Simulation summary

Crystal & Symmetry & System & Theory & Remark & Result \\
\hline
adsorbate-free Al (111) facet & - & surface Al atom (bonded to 9 Al, and to B of the adsorbate; level with the adsorbate-free surface's top heavy atom; one of 2 alike) beside the adsorbed product of the step BH3 → BH2* + H*, adsorbed at a surface density of 0.91 × 10¹⁴ per cm² & r2SCAN ΔSCF on r2SCAN+rVV10 geometries & its lab check passed, but had no case like this; the product may have lower forms & BE(Al 2p3/2) relative to the Fermi edge with single-line experimental calibration 72.86 eV; E$_B$(Al 2p3/2) − E$_B$(substrate Al 2p3/2) 0.21 eV; ΔBE_initial(Al 2p3/2) vs. substrate peak 0.18 eV; Al 2p3/2 core-level shift from the substrate line (final-state part only) 0.03 eV \\
gaseous ZrI2 & - & name: zirconium diiodide & binary-encounter-Bethe (BEB) theory on G0W0 levels//ωB97X-D3(BJ) & not checked against measurements & total electron-impact ionization cross section at 50 eV 17.1 Å²; total electron-impact ionization cross section at 70 eV 16.6 Å²; total electron-impact ionization cross section at 100 eV 15.1 Å²; total electron-impact ionization cross section at 200 eV 11.0 Å²; total electron-impact ionization cross section at 500 eV 6.03 Å²; total electron-impact ionization cross section at 1000 eV 3.56 Å² \\
amorphous Ta$_2$O$_5$ surface with OH at an areal density of 4.7 nm⁻² & - & C atom (in C3H9Si; bonded to 3 H and Si; one of 3 alike) of reacted SiMe3Cl (split into C3H9Si (on O) and Cl (with no bond to the surface)), adsorbed at a surface density of 0.79 × 10¹⁴ per cm² & r2SCAN on r2SCAN+rVV10 geometries & one small patch, and a learned potential made the glass; the surface is metastable, as it has a lower form; other products may be lower & atoms-in-molecules (AIM) charge on C in the ground state -0.71 e; Q$_{Bader}$ of C (final state, incl. core-hole charge) -1.40 e; increase in the adsorbate's Bader electron population with the core hole (an overestimate of the charge transfer) 0.08; CLS_max − CLS_min for C 1s over like atoms (initial state) 0.16 eV \\
a-InGaZnO (In:Ga:Zn = 1:3:2) & - & O atom (bonded to 2 Ga and 1 Zn; to 2 Ga and 2 Zn without the defect; 2.90 Å from the defect) at an O vacancy (charge +2; the missing O was bonded to 2 Ga and 1 Zn; nearest metals Ga at 1.9 Å, Zn at 2.6 Å, Ga at 2.6 Å, Ga at 3.3 Å and Zn at 3.4 Å) & HSE06 on r2SCAN geometries & such values missed their lab check; a learned potential made the glass & nuclear quadrupole coupling constant C_Q of ¹⁷O 5.25 MHz \\
reaction Ir(CH2CHCHCH2)(Cp)* → Ir(CH2CHCHCH2)* + (Cp)* on Ir(211) precovered with 5.5 H per nm² & - & periodic surface cell of 1.82 square nanometres & rev-vdW-DF2 & the barrier may be far too high, as the path may not begin at the reactant's lowest pose; DFT didn't follow the whole path & transition-state Ir–C bond length for the bond being broken 2.13 Å; transition-state imaginary-mode wavenumber with immobile slab atoms, sign dropped 98 cm^-1; transition-state net Bader charge of the adsorbate -0.10 e; ZPVE correction to the forward barrier height -0.14 eV \\
elementary step N$_2$H$_4$* → 2NH$_2$* on the Pt(111) surface & - & - & rev-vdW-DF2 & not checked against measurements & reaction energy for separately adsorbed reactants and products -0.70 eV \\
AlP (F-43m) with Sn on 1.56% of the Al sites (3.8×10²⁰ cm⁻³) & - & periodic array of neutral dopants, at the undoped r2SCAN lattice, no spin-orbit coupling & TASK on r2SCAN geometries & the same calculation in HSE06 missed its lab check & computed band gap change of the undoped host at the same electron concentration in a jellium background -0.026 eV; optical effective mass of the undoped host with the same number of electrons added in a jellium background 0.371 m0; Drude plasma frequency of the pristine host with the same electron concentration and a uniform compensating background 1.19 eV \\
Si$_{0.5}$Ge$_{0.5}$(100)-(2×1) with one F per dimer atom & - & etch step F2(g) → F (on a further Ge) + F (on a further Si), with the surface's Si-Ge and Ge-F parted, and Ge-F formed (the first reaction of F2 near the Si-Si back bond of (*Si)SiF3; once the site has reacted with 2 F2), near the site: one Si atom starts bonded to Si at 2.34, Si at 2.36, Si at 2.38, Ge at 2.40 Å, 1.22 nm² cell & r2SCAN+rVV10 & not checked against measurements; one random arrangement of the alloy & E$_{ads}$ of the reactant prior to reaction (more negative = stronger binding) -0.23 eV; energy of reaction, separated reactants to product -6.11 eV \\
pristine β-Si$_3$N$_4$(0001) & - & band of the antisymmetric deformation of CH3 bonded to Si (mixed with the umbrella of CH3 bonded to N; 5 modes per cell) at the reacting site after the step SiMe3(NMe2) → SiMe3* + NMe2*, slab model with a cell area of 1.5 nm² & rev-vdW-DF2 & not checked against measurements; the product may have lower forms & surface-normal component of the infrared intensity per cell 6.2 km/mol \\
monoclinic HfO$_2$ & - & Ba substituting for Hf adjacent to Ta substituting for Hf, spin-polarized, total moment 1 μB at charge state +2 and 0 μB at charge state +1 & DD-r2SCAN & such values missed their lab check & vertical optical emission energy, conduction band to defect, charge +2 before capture 4.03 eV \\
InGaZnO$_4$ with an amorphous structure & - & O atom (bonded to 3 In and 1 Zn; 3.30 Å from the defect) at an O vacancy holding one H (charge -1; as H on metal; the missing O was bonded to 2 In and 1 Zn; nearest metals In at 1.8 Å, In at 1.9 Å, Zn at 2.2 Å, Ga at 2.8 Å and Ga at 3.0 Å) & LAK on r2SCAN geometries & such values missed their lab check; a learned potential made the glass; the structure isn't a minimum in HSE06; it may ionize in a larger cell; metals trap two of the electrons, and in HSE06 such forms are almost never as stable as charge +1 & nuclear quadrupole coupling constant C_Q of ¹⁷O 1.98 MHz \\
hcp Ru Σ13 (31$\bar{4}$0)[0001] symmetric tilt grain boundary containing Zr & - & solute swapped for a Ru atom 2.5 Å from the plane of the boundary, one per 0.83 nm² of boundary area & DFT-r2SCAN & this method missed its lab check & impurity segregation energy with respect to the substitutional position in bulk Ru (negative = attractive) -1.00 eV \\
organosilica glass (SiCOH) with equimolar CH3 and Si (model composition Si$_{22}$C$_{22}$O$_{33}$H$_{66}$) & - & reaction Si-CH3 + H2S → Si-SH + CH4 of one molecule with one Si-CH3 bond, at one 1.85 Å Si–C linkage selected for a low-energy final state, target Si bonded to 2 O and 2 C, leaving C to 3 H and 1 Si, with Si–C–X angles of 111°, 111° and 112° & transition-state theory on r2SCAN+rVV10 & not checked against measurements; the glass is a bond-switching model; no tunnelling or back reaction & log10(A/s⁻¹) at 25 °C (ZPE term included in A) 13.8; log₁₀ of the elementary-step rate constant in s⁻¹ once the molecule has reached the bond, at 400 °C -3.5; lg r at 400 °C (reaction frequency r per bond in s⁻¹, gas uptake equilibrated at 1 bar) -9.7; log10(A/s⁻¹) at 400 °C (ZPE term included in A) 13.2; log₁₀ of the elementary-step rate constant in s⁻¹ once the molecule has reached the bond, at 900 °C 3.4; lg r at 900 °C (reaction frequency r per bond in s⁻¹, gas uptake equilibrated at 1 bar) -3.1 \\
OH-terminated α-cristobalite SiO$_2$(101) with 4.9 single Si-OH groups per nm² & - & band of the Si-O stretch of OH bonded to Si (mixed with the motion of the slab's own bonds; the higher in wavenumber of 2 such; one mode per cell) at the reacting site after the step Mg-O-H* + HfCl4 → Mg-O-HfCl3* + HCl (earlier: MgCp2 binds at O-H and loses Cp as CpH, then H2O replaces the grafted group's Cp with OH, releasing CpH), slab model with a cell area of 1.6 nm² & DFT-PBEsol & the product may have lower forms & average length of the stretching bonds 1.623 Å \\
dissociation of adsorbed HCOOH into adsorbed COOH and H on Cl-precovered Rh(211) (5.6 Cl atoms per nm²) & - & periodic surface cell of 1.07 square nanometres & harmonic transition-state theory on optB88-vdW//rev-vdW-DF2 & the same calculation in rev-vdW-DF2 missed its lab check on clean surfaces' barriers; the layer rearranges into a higher form than its reference, and a lower one may exist; the barrier may be too high, as the path starts above the reactants' lowest state & log10(k$_{rev}$/s⁻¹) at 300 °C, per site at unit coverages 6.3 \\
diamond cubic Si & Fd-3m & Au on Si's site next to interstitial Cr, net spin 3 μB at charge 0 and 4 μB at charge -1 & DFT-r2SCAN & one charge would lose its carrier to a band & configuration coordinate displacement ΔQ for the 0/-1 transition 1.62 amu^½ Å; peak atomic displacement for the 0/-1 charge-state pair 0.08 Å \\
amorphous-phase La$_2$Si$_2$O$_7$ & - & reaction Si-O + H2S → Si-SH + H-O of one molecule with one Si-O bond, attack at the Si of one SiO4 unit, 1.66 Å bond taken as typical, leaving O shared by 2 Si with a bridging angle of 118° & rev-vdW-DF2 on r2SCAN+rVV10 geometries & the same calculation in r2SCAN+rVV10 missed its lab check on reaction energies; a learned potential made the glass; other bonds change too; the search is unsure in glasses with a metal & net reaction energy E$_{rxn}$ (reference: molecule in vacuum and empty glass matrix, negative values favorable) 1.86 eV \\
amorphous GeO2 & - & one H2 molecule, at one cell's lowest site, centred 3.03 Å from the nearest atom of the undisturbed glass, closest contact H to O 2.83 Å, at rest & r2SCAN+rVV10 & a learned potential made the glass & net Bader charge on the molecule 0.00 e; molecular bond length d 0.746 Å; max. glass-atom displacement 0.06 Å; ΔE$_{strain}$ of the amorphous host 0.00 eV \\
a-InGaZnO (In:Ga:Zn = 1:4:1) & - & O atom (bonded to 1 In and 2 Ga at 1.85 to 2.16 Å), no defects, quench #8 & DFT-r2SCAN & such values missed their lab check; a learned potential made the glass & nuclear quadrupole coupling constant C_Q of ¹⁷O 5.40 MHz; EFG tensor asymmetry 0.49 \\
Ruddlesden-Popper Ba5Hf4O13 & - & stress-free, space group Ccce, the ideal Ruddlesden-Popper cell's axes a ≤ b, single domain at 0 K and fixed strain & DFT (LDA) & not checked against measurements; its symmetry isn't settled & differential permittivity along b averaged over fields from −1 to +1 MV/cm 40.7; induced dipole moment per unit volume along b in a 1 MV/cm field 3.52 μC/cm²; energy storage density at 1 MV/cm along b 1.75 J/cm³ \\
m-O$_2$Zr & - & C substituting for O adjacent to Sc substituting for Zr, charge 0, spin 1/2, on the O site with 3 Zr at a mean 2.09 Å, about C1 symmetry, nucleus: Zr with 6 O at 2.04 to 2.34 Å and 1 C at 2.41 Å, 2.41 Å from the atom with the most spin & DD-PBE0 on HSE06 geometries & this charge is never the stable one & ⁹¹Zr quadrupole coupling constant C$_Q$ -29.2 MHz; ∫(ρ↑ − ρ↓) dV over the atom's Voronoi cell 0.038 electrons \\
gaseous NiH(dmamp)⁻ & - & anion of: (1-dimethylamino-2-methyl-2-propoxo)hydridonickel & ωB97M-V//ωB97X-D3(BJ) & - & spin degeneracy of the electronic ground state 2 \\
the gas-phase dissociative electron attachment e⁻ + ReOF5 → ReOF4 + F⁻ & - & - & CCSD(T)//ωB97X-D3(BJ) & not checked against measurements; some of this molecule's thresholds have a large triples correction & minimum energy thermochemically required for the reaction at 0 K -0.58 eV \\
H substituted for a single top-layer Si atom at the Ru/Si-terminated (110) face of CsCl-structured RuSi & - & side-of-vacancy site for H, vacancy formation energy included & r2SCAN+rVV10 on rescaled rev-vdW-DF2 geometries & the same calculation in rev-vdW-DF2 missed its lab check on pure metals & E$_f$(H_Si) with μ_H = ½ E(H$_2$, g) and μ_Si from bulk Si 1.63 eV; E$_{seg}$ (vs. equivalent site 4.2 Å deep, negative when this site is preferred) -0.20 eV \\
cubic diamond (C) & - & Ge at a substitutional site adjacent to the H interstitial, spin-polarized, total moment 0 μB at charge state +1 and 1 μB at charge state 0 & DFT-r2SCAN & it has rearranged away from the named sites; the pair isn't bound at some charges; this method missed its lab check & trap level E$_t$ − E$_v$ (0/+1) 0.90 eV; donor ionization energy (0/+1) 3.46 eV \\
orthorhombic O$_3$PbZr & - & Cr substituting for Pb, Wyckoff site 4g, coordinated by 4 O atoms, average bond length 2.50 Å & r2SCAN with HSE06 band edges & not converged with the cell's size; less sure for a partly filled d or f shell; the host's gap is unsure; this method missed its lab check & trap level E$_t$ − E$_v$ (−2/0) 3.52 eV; trap depth E$_c$ − E$_t$ (−2/0) 0.33 eV \\
elementary step (CH3)2NNH2* → N(CH3)2* + NH2* on Mo(110) at an Br precoverage of 5.3 nm⁻² & - & cell cross-section 1.12 nm^2 & harmonic transition-state theory on RPBE//rev-vdW-DF2 & the layer rearranges into a higher form than its reference, and a lower one may exist; any barrier to entering the layer is left out; may be too fast, as any rise to the separated fragments isn't counted & decadic logarithm of the reactive sticking coefficient at 300 °C in the absence of blocking by the layer -12.7 \\
(Mg, Si)-codoped w-AlN with Mg on 16.7% and Si on 16.7% of cation sites & - & (0001) thin film under -1% biaxial strain, one quasirandom Al$_{32}$Mg$_8$Si$_8$N$_{48}$ supercell & r2SCAN+rVV10 & - & average in-plane stress (positive = tensile, negative = compressive) -4.7 GPa \\
o-Hf$_{0.5}$Zr$_{0.5}$O$_2$(100) on a-SiO$_2$ & - & added Al atom (bonded to 5 O at 1.81 to 1.87 Å; 1.9 Å into the orthorhombic Hf0.5Zr0.5O2 from the interface) at an O vacancy with 2 Al in place of Zr and Hf beside it (charge 0; 1.2 Å into the orthorhombic Hf0.5Zr0.5O2 from the interface) in a stack & r2SCAN ΔSCF on HSE06 geometries & atoms' shifts narrowly missed their lab check; one small model of the interface; the alloy is an ordered stand-in & core-level Al 2p binding energy (from the valence band maximum of orthorhombic Hf0.5Zr0.5O2, calibrated to one measured line) 72.52 eV \\
rock-salt NZr & Fm$\bar{3}$m & Pd substituting for Zr adjacent to a Zr-site vacancy, in the most stable geometry along its diffusion pathway & DFT-PBEsol & a rival form or path lies close; not checked against measurements & relaxation volume ΔV$_{rel}$ 0.3 Å^3 \\
HfO$_4$Zr & Pc & La substituting for Zr adjacent to Y substituting for Zr, ordered alloy, ground-state structure in each charge state & DFT-r2SCAN & the pair may not be bound; not checked against measurements & relaxation volume of the defect with charge -2, electron chemical potential at the VBM 21.3 Å^3; ΔV$_{rel}$ (q = -2, E$_F$ = E$_C$) 17.1 Å^3; biaxial strain coefficient of the formation energy ((001) plane, tensile strain positive) in charge state -2, Fermi energy at the valence-band maximum -348 meV/%; strain coefficient of the formation energy for uniaxial stress along [100], tension positive, charge state q = -2, E$_F$ = VBM -45 meV/% \\
HfO$_2$ (Pca2₁) doped with Ce at 12.5% of the cation sublattice & - & lattice-matched to the polar phase's (111) plane under 0% biaxial strain, own minimum-energy orientation, cation disorder from a single Hf$_{28}$Ce$_4$O$_{64}$ SQS & HSE06 on r2SCAN+rVV10 geometries & not checked against measurements & computed band gap (counting any defect levels) 3.88 eV \\